Computed values

Task: estimate the r²SCAN with HSE06 band edges result for interstitial C in monoclinic ZrO2 [P21/c] (in the growth that favours it most, with chemical potentials relative to the elements of 0 eV for C) (remark: a lower state may be missing; an unsure finite-size correction; not checked against measurements).
Answer: charge-state +4 formation energy (E$_{F}$ at the VB maximum) -5.93 eV

Q: What does r²SCAN with HSE06 band edges give for In substituting for Ti (InTi) in cubic strontium titanate (optimal growth conditions for doping, In at -3.1 eV and Ti at -8.87 eV on a chemical-potential scale where the pure elements are 0) (remark: not checked against measurements)?
A: The charge-state -1 formation energy (E$_{F}$ at the VB maximum) is 2.14 eV and the energy of defect formation with the Fermi level at the gap centre is 0.48 eV.

Q: What does HSE06 give for Ta substituting for Al (TaAl) in alpha-alumina [R$\bar{3}$c] (using elemental reference phases for the atomic chemical potentials) (remark: a hybrid suits this metal reservoir poorly; not checked against measurements)?
A: The charge-state -2 formation energy (E$_{F}$ at the VB maximum) is 19.87 eV.

Q: What does r²SCAN with HSE06 band edges give for an interstitial Mo atom (Mo$_\text{i}$) in wurtzite beryllium oxide [P6$_{3}$mc] (at the chemical-potential limit giving the lowest formation energy, Δμ(Mo) = 0 eV (elemental reference)) (remark: a lower state may be missing; not checked against measurements)?
A: The charge-state +1 formation energy (E$_{F}$ at the VB maximum) is 8.16 eV, the charge-state 0 formation energy (E$_{F}$ at the VB maximum) is 14.41 eV, the charge-state -1 formation energy (E$_{F}$ at the VB maximum) is 22.96 eV, the charge-state -2 formation energy (E$_{F}$ at the VB maximum) is 30.85 eV and the energy of defect formation with the Fermi level at the gap centre is 12.94 eV.

Q: What does r²SCAN with HSE06 band edges + a polaron self-interaction correction give for Be substituting for Al (BeAl) in magnesium aluminate spinel [Fd$\bar{3}$m] (optimal growth conditions for doping, Be at -4.85 eV and Al at -6.77 eV on a chemical-potential scale where the pure elements are 0) (remark: not checked against measurements)?
A: The charge-state 0 formation energy (E$_{F}$ at the VB maximum) is 2.59 eV.

Q: What does r²SCAN with HSE06 band edges + a hydrogenic model with r²SCAN's band mass give for F substituting for N (FN) in tantalum(V) nitride (Ta$_{3}$N$_{5}$) [Cmcm] (Wyckoff position 8f, coordinated by 3 Ta at 2.01 Å on average, μ_F − μ_F(element) = -3.83 eV and μ_N − μ_N(element) = -1.02 eV) (remark: not checked against measurements)?
A: The charge-state +1 formation energy (E$_{F}$ at the VB maximum) is -1.20 eV and the charge-state 0 formation energy (E$_{F}$ at the VB maximum) is 1.07 eV.

Q: What does r²SCAN with HSE06 band edges give for interstitial Ti in beta-Si3N4 [P63/m] (in the growth that favours it most, with chemical potentials relative to the elements of -1.67 eV for Ti) (remark: a lower state may be missing; an unsure finite-size correction; not checked against measurements)?
A: The charge-state +3 formation energy (E$_{F}$ at the VB maximum) is -1.47 eV and the charge-state -4 formation energy (E$_{F}$ at the VB maximum) is 29.91 eV.

Task: estimate the HSE06 result for an interstitial P atom (P$_\text{i}$) in rutile magnesium fluoride (using elemental reference phases for the atomic chemical potentials) (remark: a lower state may be missing; not checked against measurements).
Answer: charge-state -1 formation energy (E$_{F}$ at the VB maximum) 14.00 eV and charge-state -3 formation energy (E$_{F}$ at the VB maximum) 30.48 eV

Task: estimate the r²SCAN with HSE06 band edges result for Mo on Ga's site in wurtzite GaN [P63mc] (in the growth that favours it most, with chemical potentials relative to the elements of -0.16 eV for Mo and -0.27 eV for Ga) (remark: an unsure finite-size correction; not checked against measurements).
Answer: charge-state +3 formation energy (E$_{F}$ at the VB maximum) -2.29 eV

Q: What does r²SCAN with HSE06 band edges + a polaron self-interaction correction give for S substituting for O (SO) in sinoite (disilicon dinitride oxide) (optimal growth conditions for doping, S at -1.14 eV and O at -4.66 eV on a chemical-potential scale where the pure elements are 0) (remark: not converged with the cell's size; not checked against measurements)?
A: The charge-state +1 formation energy (E$_{F}$ at the VB maximum) is -0.19 eV.

Q: What does r²SCAN with HSE06 band edges give for an interstitial Fe atom (Fe$_\text{i}$) in 2H-aluminum nitride (at the chemical-potential limit giving the lowest formation energy, Δμ(Fe) = 0 eV (elemental reference)) (remark: a lower state may be missing; not checked against measurements)?
A: The charge-state +2 formation energy (E$_{F}$ at the VB maximum) is 0.74 eV, the charge-state +1 formation energy (E$_{F}$ at the VB maximum) is 3.15 eV, the charge-state 0 formation energy (E$_{F}$ at the VB maximum) is 6.93 eV, the charge-state -1 formation energy (E$_{F}$ at the VB maximum) is 12.43 eV, the charge-state -2 formation energy (E$_{F}$ at the VB maximum) is 18.42 eV and the energy of defect formation with the Fermi level at the gap centre is 5.95 eV.

Q: What does r²SCAN+rVV10 with HSE06 band edges give for an interstitial Cu atom (Cu$_\text{i}$) in α-arsenic triselenide (at the chemical-potential limit giving the lowest formation energy, Δμ(Cu) = -0.22 eV (elemental reference)) (remark: a lower state may be missing; not checked against measurements)?
A: The charge-state +2 formation energy (E$_{F}$ at the VB maximum) is -0.49 eV, the charge-state +1 formation energy (E$_{F}$ at the VB maximum) is -0.49 eV, the charge-state -1 formation energy (E$_{F}$ at the VB maximum) is 2.72 eV and the energy of defect formation with the Fermi level at the gap centre is 0.51 eV.

Q: What does r²SCAN with HSE06 band edges + a hydrogenic model with r²SCAN's band mass give for an interstitial P atom (P$_\text{i}$) in anatase titanium dioxide (at the chemical-potential limit giving the lowest formation energy, Δμ(P) = 0 eV (elemental reference)) (remark: a lower state may be missing; not checked against measurements)?
A: The charge-state +4 formation energy (E$_{F}$ at the VB maximum) is -11.50 eV.

Task: estimate the r²SCAN with HSE06 band edges result for a substitutional Zr atom (ZrSi) in diamond cubic silicon (optimal growth conditions for doping, Zr at -1.99 eV and Si at 0 eV on a chemical-potential scale where the pure elements are 0) (remark: not converged with the cell's size; not checked against measurements).
Answer: charge-state +1 formation energy (E$_{F}$ at the VB maximum) 3.69 eV

Task: estimate the r²SCAN with HSE06 band edges result for Y substituting for Si (YSi) in zinc-blende silicon carbide (optimal growth conditions for doping, Y at -1.23 eV and Si at -0.58 eV on a chemical-potential scale where the pure elements are 0) (remark: not converged with the cell's size; not checked against measurements).
Answer: charge-state 0 formation energy (E$_{F}$ at the VB maximum) 5.11 eV, charge-state -1 formation energy (E$_{F}$ at the VB maximum) 6.24 eV and energy of defect formation with the Fermi level at the gap centre 5.11 eV

Task: estimate the r²SCAN+rVV10 with HSE06 band edges result for Zn on Mo's site in 2H-MoS2 [P63/mmc] (in the growth that favours it most, with chemical potentials relative to the elements of -1.95 eV for Zn and -2.97 eV for Mo) (remark: an unsure finite-size correction; not checked against measurements).
Answer: charge-state -3 formation energy (E$_{F}$ at the VB maximum) 7.22 eV